First-principles data

Crystal	Space group	Theory	Remark	Theoretical energy gap [eV]
Si3O4	C222	DFT-r2SCAN	-	1.52
alpha-NaFeO2-type HfSrN<sub>2</sub>	R-3m	HSE06 with spin-orbit coupling	-	1.12
monoclinic Hf2ScNa5S8	C2/m	DFT-HSE06	-	2.09
FLiBe	Pnma	DFT-HSE06	-	11.05
ErRuO4	P-1	DFT-HSE06	4f levels left out	1.88
FrWCl7	P-1	DFT-r2SCAN	-	0.40
Cr<sub>2</sub>PdRb<sub>2</sub>Te<sub>4</sub>	Pm	DFT-HSE06	-	0.00
WAu<sub>2</sub>SiTe<sub>5</sub>	R3m	r2SCAN+rVV10	-	0.24